First-principles data

[TASK on r²SCAN geometries] O-substituted Si3Ge (P-4m2, 6.25% of Ge atoms replaced, dopant density 7.5×10²⁰ cm⁻³), ordered alloy, periodic array of neutral dopants, at the undoped r2SCAN lattice, site symmetry mm2, no spin-orbit coupling (remark: not checked against measurements): scattering potential of the dopant for conduction electrons (product of cell volume and r.m.s. matrix element, wave vector change 0.57 Å⁻¹, 0.21 eV from the band edge) = 2 eV Å³
[TASK on r²SCAN geometries] GaAs (F-43m) with Y on 1.56% of the Ga sites (3.4×10²⁰ cm⁻³), periodic array of neutral dopants, at the undoped r2SCAN lattice, no spin-orbit coupling (remark: not checked against measurements): scattering potential of the dopant for conduction electrons (product of cell volume and r.m.s. matrix element, wave vector change 0.96 Å⁻¹, 0.43 eV from the band edge) = 62 eV Å³
[TASK on r²SCAN geometries] Mo-doped Zn2SnO4 (P4122) with 3.12% of the Zn sites substituted (7.7×10²⁰ cm⁻³), dopants: neutral and periodic, site neighbors: 6 O, lattice: undoped r2SCAN, SOC: off (remark: not checked against measurements): scattering potential of the dopant for conduction electrons (product of cell volume and r.m.s. matrix element, wave vector change 0.63 Å⁻¹, 1.11 eV from the band edge) = 23 eV Å³
[r2SCAN] crystalline InGaZnO4 (R3m) containing 4.9×10²⁰ cm⁻³ of substitutional Nb on 4% of the Ga positions, layered Ga/Zn ordering, periodically repeated neutral impurities of Cs symmetry, r2SCAN lattice of the pure host crystal, spin-orbit coupling not included (remark: not checked against measurements): scattering potential of the dopant for conduction electrons (product of cell volume and r.m.s. matrix element, wave vector change 0.50 Å⁻¹, 0.80 eV from the band edge) = 3 eV Å³
[r2SCAN] InSb (F-43m) at a substitutional Sn doping level of 4.5×10²⁰ cm⁻³ (In-site dopant fraction x = 3.12%), periodically arranged neutral impurities, cell dimensions from r2SCAN+rVV10 for the undoped crystal, no spin-orbit interaction (remark: not checked against measurements): scattering potential of the dopant for conduction electrons (product of cell volume and r.m.s. matrix element, wave vector change 0.83 Å⁻¹, 0.74 eV from the band edge) = 170 eV Å³
[TASK on r²SCAN geometries] 0.781 at.% Ti-substituted Ge (Fd-3m, impurity density 3.4×10²⁰ cm⁻³), periodically repeated neutral dopants, lattice constants fixed at the undoped r2SCAN values, no SOC, L-point conduction band edge (remark: not checked against measurements): scattering potential of the dopant for conduction electrons (product of cell volume and r.m.s. matrix element, wave vector change 0.96 Å⁻¹, 0.02 eV from the band edge) = 87 eV Å³
[TASK on r²SCAN geometries] InGaZnO4 (space group R3m) doped with 1.4×10²¹ cm⁻³ Y on 11.1% of the In sites, layered Ga/Zn ordering, periodically repeated neutral impurities, r2SCAN lattice of the pure host crystal, spin-orbit coupling not included (remark: not checked against measurements): scattering potential of the dopant for conduction electrons (product of cell volume and r.m.s. matrix element, wave vector change 0.73 Å⁻¹, 1.51 eV from the band edge) = 35 eV Å³
[LAK on r²SCAN geometries] selenium-doped P6₃mc InN with 2.78% substitution on the nitrogen sublattice (8.9×10²⁰ dopant atoms/cm³), periodically doped with neutral impurities, r2SCAN cell parameters from before doping, excluding SOC (remark: not checked against measurements): scattering potential of the dopant for conduction electrons (product of cell volume and r.m.s. matrix element, wave vector change 0.55 Å⁻¹, 1.44 eV from the band edge) = 35 eV Å³
[LAK on r²SCAN geometries] cubic SrTiO3 (Pm-3m) with Zr on 6.25% of the Ti sites (1.0×10²¹ cm⁻³), periodic array of neutral dopants, at the undoped r2SCAN lattice, no spin-orbit coupling (remark: not checked against measurements; forms that distort the whole host were lower): scattering potential of the dopant for conduction electrons (product of cell volume and r.m.s. matrix element, wave vector change 0.80 Å⁻¹, 0.09 eV from the band edge) = 69 eV Å³
[r2SCAN] AlP (F-43m) with S on 3.12% of the P sites (7.6×10²⁰ cm⁻³), periodic array of neutral dopants, at the undoped r2SCAN lattice, no spin-orbit coupling (remark: not checked against measurements): scattering potential of the dopant for conduction electrons (product of cell volume and r.m.s. matrix element, wave vector change 1.15 Å⁻¹, 0.00 eV from the band edge) = 47 eV Å³
[HSE06 on r²SCAN geometries] InSb (F-43m) at a substitutional Te doping level of 4.5×10²⁰ cm⁻³ (Sb-site dopant fraction x = 3.12%), periodically arranged neutral impurities, cell dimensions from r2SCAN+rVV10 for the undoped crystal, no spin-orbit interaction (remark: not checked against measurements): scattering potential of the dopant for conduction electrons (product of cell volume and r.m.s. matrix element, wave vector change 0.83 Å⁻¹, 0.74 eV from the band edge) = 66 eV Å³
[HSE06 on r²SCAN geometries] Nb-doped cubic SrTiO3 (Pm-3m) with 12.5% of the Ti sites substituted (2.1×10²¹ cm⁻³), periodically doped with neutral impurities, r2SCAN cell parameters from before doping, excluding SOC (remark: not checked against measurements; forms that distort the whole host were lower): scattering potential of the dopant for conduction electrons (product of cell volume and r.m.s. matrix element, wave vector change 0.80 Å⁻¹, 0.09 eV from the band edge) = 60 eV Å³